With LAK on r2SCAN geometries, we obtain for an O atom (bonded to 2 In and 1 Zn; 2.93 Å from the defect) at interstitial H (charge +1; as a hydroxyl; nearest metals In at 2.5 Å, In at 2.5 Å, Zn at 2.6 Å, In at 2.7 Å and In at 2.7 Å) in InGaZnO4 (amorphous, low density, 4.75 g/cm³) (remark: such values missed their lab check; a learned potential made the glass) a ¹⁷O QCC (C_Q) of 4.24 MHz.